Calculated properties

cubic ordered Mg0.5Zn0.5Rh [Fm-3m, no. 225]
functional: DFT (r2SCAN)
imaginary part of the interband dielectric function at 0.5 eV: 31
imaginary part of the interband dielectric function at 0.75 eV: 20
imaginary part of the interband dielectric function at 1 eV: 13
imaginary part of the interband dielectric function at 1.25 eV: 14
imaginary part of the interband dielectric function at 1.5 eV: 8.6
imaginary part of the interband dielectric function at 2 eV: 8.8

Ti4CrMn5 [P4/mmm]
functional: DFT (r2SCAN)
imaginary part of the interband dielectric function at 0.5 eV: 62
imaginary part of the interband dielectric function at 0.75 eV: 37
imaginary part of the interband dielectric function at 1 eV: 28
imaginary part of the interband dielectric function at 1.25 eV: 24
imaginary part of the interband dielectric function at 1.5 eV: 20
imaginary part of the interband dielectric function at 2 eV: 15

CaIr3Sn2 [P6/mmm]
functional: DFT (r2SCAN)
imaginary part of the interband dielectric function at 0.5 eV: 33
imaginary part of the interband dielectric function at 0.75 eV: 40
imaginary part of the interband dielectric function at 1 eV: 33
imaginary part of the interband dielectric function at 1.25 eV: 21
imaginary part of the interband dielectric function at 1.5 eV: 14
imaginary part of the interband dielectric function at 2 eV: 16

orthorhombic PTiV2 [Cmcm, no. 63]
functional: DFT (r2SCAN)
imaginary part of the interband dielectric function at 3 eV: 20
imaginary part of the interband dielectric function at 5 eV: 7.0

orthorhombic AgAu2Ca2Zn [Ibam, no. 72]
functional: DFT (r2SCAN)
imaginary part of the interband dielectric function at 0.5 eV: 56
imaginary part of the interband dielectric function at 0.75 eV: 31
imaginary part of the interband dielectric function at 1 eV: 19
imaginary part of the interband dielectric function at 1.25 eV: 23
imaginary part of the interband dielectric function at 1.5 eV: 26
imaginary part of the interband dielectric function at 2 eV: 16

tetragonal CoFe2 [P4/mmm, no. 123]
functional: DFT (r2SCAN)
imaginary part of the interband dielectric function at 0.5 eV: 24
imaginary part of the interband dielectric function at 0.75 eV: 27
imaginary part of the interband dielectric function at 1 eV: 22
imaginary part of the interband dielectric function at 1.25 eV: 20
imaginary part of the interband dielectric function at 1.5 eV: 18
imaginary part of the interband dielectric function at 2 eV: 19

tetragonal CmSi2 [I4_1/amd, no. 141]
functional: DFT (r2SCAN)
imaginary part of the interband dielectric function at 0.5 eV: 95
imaginary part of the interband dielectric function at 0.75 eV: 75
imaginary part of the interband dielectric function at 1 eV: 50
imaginary part of the interband dielectric function at 1.25 eV: 36
imaginary part of the interband dielectric function at 1.5 eV: 27
imaginary part of the interband dielectric function at 2 eV: 18

monoclinic Ge3Mg2Rh2 [C2/m, no. 12]
functional: DFT (r2SCAN)
imaginary part of the interband dielectric function at 3 eV: 13
imaginary part of the interband dielectric function at 5 eV: 9.3

orthorhombic GeNi4Y [Cmmm, no. 65]
functional: DFT (r2SCAN)
imaginary part of the interband dielectric function at 0.5 eV: 100
imaginary part of the interband dielectric function at 0.75 eV: 62
imaginary part of the interband dielectric function at 1 eV: 43
imaginary part of the interband dielectric function at 1.25 eV: 31
imaginary part of the interband dielectric function at 1.5 eV: 22
imaginary part of the interband dielectric function at 2 eV: 17

tetragonal Pd4Pt5Rh [P4/mmm, no. 123]
functional: DFT (r2SCAN)
imaginary part of the interband dielectric function at 0.5 eV: 138
imaginary part of the interband dielectric function at 0.75 eV: 77
imaginary part of the interband dielectric function at 1 eV: 52
imaginary part of the interband dielectric function at 1.25 eV: 39
imaginary part of the interband dielectric function at 1.5 eV: 31
imaginary part of the interband dielectric function at 2 eV: 21

tetragonal CuPt3Si4Y2 [P-4m2, no. 115]
functional: DFT (r2SCAN)
imaginary part of the interband dielectric function at 0.5 eV: 44
imaginary part of the interband dielectric function at 0.75 eV: 28
imaginary part of the interband dielectric function at 1 eV: 23
imaginary part of the interband dielectric function at 1.25 eV: 21
imaginary part of the interband dielectric function at 1.5 eV: 18
imaginary part of the interband dielectric function at 2 eV: 9.5

tetragonal Co4Ge6In [I-42m, no. 121]
functional: DFT (r2SCAN)
imaginary part of the interband dielectric function at 3 eV: 19
imaginary part of the interband dielectric function at 5 eV: 15

cubic DyInPt4 [F-43m, no. 216]
functional: DFT (r2SCAN)
imaginary part of the interband dielectric function at 0.5 eV: 88
imaginary part of the interband dielectric function at 0.75 eV: 34
imaginary part of the interband dielectric function at 1 eV: 29
imaginary part of the interband dielectric function at 1.25 eV: 26
imaginary part of the interband dielectric function at 1.5 eV: 30
imaginary part of the interband dielectric function at 2 eV: 27

TiRh3 [Pm-3m]
functional: DFT (r2SCAN)
imaginary part of the interband dielectric function at 3 eV: 29
imaginary part of the interband dielectric function at 5 eV: 6.5

tetragonal Ag3Ca2Ga4In [P-4m2, no. 115]
functional: DFT (r2SCAN)
imaginary part of the interband dielectric function at 0.5 eV: 88
imaginary part of the interband dielectric function at 0.75 eV: 42
imaginary part of the interband dielectric function at 1 eV: 23
imaginary part of the interband dielectric function at 1.25 eV: 16
imaginary part of the interband dielectric function at 1.5 eV: 13
imaginary part of the interband dielectric function at 2 eV: 9.6

cubic InMgZr6 [Pm-3, no. 200]
functional: DFT (r2SCAN)
imaginary part of the interband dielectric function at 3 eV: 8.8
imaginary part of the interband dielectric function at 5 eV: 6.6